Computed values

According to DFT-r2SCAN, Ti3MoSi4 (space group Pm) (-3% biaxial strain in the (001) plane) has a longest distance from Ti to its first shell of neighbours of 2.762 Å and a strain normal to the (001) plane of 3.212 %.
At the DFT-HSE06 level, K2NiF4-type dicalcium germanate (space group I4/mmm, tetragonal) (+1.5% strain along the [110] axis, no transverse cell relaxation) shows a calculated smallest direct gap of 5.476 eV, an energy relative to the unstrained cell of 1.867 meV/atom and a uniaxial stress, positive in tension of 3.767 GPa.
At the DFT-PBEsol level, Tl2PbSe3 (space group P-1) (on the lattice of Tl2GeSe3) shows a mean distance to the nearest neighbour of 2.734 Å and a mean distance from the Pb site to its 4 nearest neighbours of 2.936 Å.
According to DFT-PBEsol, monoclinic yttrium disulfide (space group C2/m, monoclinic) has a transverse speed of sound in a polycrystal of 2.816 km/s and an elastic Debye temperature of 334.6 K.
At the DFT (LDA) level, triclinic C₂H₈ClNOSn (space group P1̄, triclinic) shows a calculated band gap of 3.29 eV.
At the DFT-r2SCAN level, VSi7C8 (space group P3m1) shows a density of states within about 0.4 eV of the Fermi level of 0.109 states/eV per atom, a spin polarisation near the Fermi level of 23.97 % and a largest spin moment on one atom of 0.779 μB.
At the HSE06+BSE level, rhombohedral NaClF₆ (space group R3̄, rhombohedral) shows a median energy of the optical transitions of 8.892 eV.
At the DFT-PBEsol level, GdTaS4 (space group C2/c) shows a largest spin moment on one atom of 6.772 μB.
At the MS0 level, triclinic C₁₄H₁₄N₄O₆ (space group P1̄, triclinic) (at 0.5 gigapascals) shows a mean electron mass of 4.35 m_e.
At the PBEsol+U+D3(BJ)-ATM level, hexagonal yttrium(III) fluoride (space group P6₃/mmc, hexagonal) (at the lattice parameters of PuF₃) shows a calculated band gap of 6.97 eV.
At the SCAN+rVV10 level, trigonal Cd₂Be₂SeTe₃ (space group P3m1, trigonal) shows a volume of 26.7 Å³/atom.
At the DFT-r2SCAN level, tetragonal Hf-Mn compound Hf₄Mn (space group I4/m, tetragonal) shows a density of 12.97 g/cm³, a mean distance to the nearest neighbour of 2.715 Å, a lattice constant a of 7.806 Å, a lattice constant c of 3.230 Å and a mean distance from the Hf site to its 14 nearest neighbours of 3.179 Å.
According to DFT-PBEsol, Rb4PtAs2 (space group R-3m) (at 6 GPa) has a volume of 30.8 Å³/atom.
At the MACE-MPA-0 (machine-learned potential) level, rhombohedral Mn-Ir-Sn compound MnIr₂Sn₄ (space group R3̄m, rhombohedral) (at the lattice parameters of MnIr₂Al₄) shows an elastic constant C44 of 48.62 GPa, a Poisson's ratio (Hill average) of 0.426, a longitudinal speed of sound in a polycrystal of 5.489 km/s, a transverse speed of sound in a polycrystal of 1.965 km/s and an elastic Debye temperature of 269.2 K.
At the TASK level, IrPtNi3Al5 (space group P4mm) (+1.2% biaxial strain in the (001) plane) shows a density of states within about 0.2 eV of the Fermi level of 0.305 states/eV per atom.
According to MACE-MPA-0 (machine-learned potential), trigonal ScBiGa₂O₆ (scandium bismuth gallium oxide) (space group P3̄, trigonal) has an energy of formation of -2.25 eV/atom.
At the GAM level, CrRu2ZnN (space group P4/mmm) shows a net moment of 0.49 μB/atom.
At the DFT-HSE06 level, HP-bismuth sesquioxide (space group P31c, trigonal) shows a calculated smallest direct gap of 2.605 eV. As measured, Bi2O3 (β, tetragonal, P-421c) has a band gap of 2.58 eV.
At the SevenNet-l3i5 (machine-learned potential) level, tetragonal Cr-Rh-Ag compound CrRh₆Ag (space group P4/mmm, tetragonal) shows a bulk modulus of 260 GPa.
At the DFT-HSE06 level, monoclinic FeNbO4 (space group P2/c) (+2% biaxial strain in the (001) plane) shows a largest spin moment on one atom of 4.237 μB.
At the DFT-PBEsol level, trigonal NaCuCoTeSe (space group P3m1, trigonal) (at the lattice parameters of NaCuMnTeSe) shows a net moment of 0.49 μB/atom.
At the DFT-PBEsol level, In4AlP4Sb (space group Imm2) (+3% biaxial strain in the (001) plane) (remark: doubtful) shows an extinction coefficient at 589 nm of 0.973.
According to r2SCAN+D3(BJ), MgBiF6 (space group C2/m) has a density of 5.364 g/cm³, a mean distance to the nearest neighbour of 1.999 Å, a lattice constant a of 5.241 Å, a lattice constant b of 8.133 Å, a lattice constant c of 5.164 Å and a β of the conventional cell of 102.4 °.
At the PET-OMat-S (machine-learned potential) level, tetragonal SmMnGe (samarium manganese germanide) (space group P4/nmm, tetragonal) shows a lowest optical phonon at the zone centre (negative if imaginary) of 89.52 cm⁻¹.
According to BEEF-vdW, Ta2Zn2C (space group R-3m) (on the lattice of Ta2Au2C) has a density of states within about 0.2 eV of the Fermi level of 0.474 states/eV per atom.
At the HSE06+D3 level, C6H8As2O4S (space group P21/m) (remark: doubtful: two programs disagree under rVV10) shows a calculated smallest direct gap of 1.899 eV.
According to SevenNet-0 (machine-learned potential), pseudobrookite-type magnesium dititanate (under +1.8% shear between [010] and [100]) has an energy relative to the unstrained cell of 0.572 meV/atom and a shear stress of 0.871 GPa.
According to DFT-r2SCAN, tetragonal YRu₄Si₆ (yttrium ruthenium silicide) (space group I4̄2m, tetragonal) has a volume of 16.1 Å³/atom.
At the DFT (LDA) level, tetragonal Cr-Pt-Bi compound CrPt₆Bi (space group P4/mmm, tetragonal) shows a net moment of 0.42 μB/atom.
At the DFT-r2SCAN level, La2RhIn4Pb2 (space group I4/mmm) (on the lattice of La2RhIn4Ge2) shows a calculated band gap of 0.00 eV.
According to DFT-r2SCAN, B2 indium(II) telluride has an energy of formation of -0.10 eV/atom. In experiments on InTe (I4/mcm), the formation enthalpy is -17.2 kcal/mol (298 K).
According to HSEsol+SOC, orthorhombic Ti₃TaC₃ (titanium tantalum carbide) (space group Cmcm, orthorhombic) (under biaxial strain of -0.8% in the (010) plane) has a density of states within about 0.4 eV of the Fermi level of 0.280 states/eV per atom.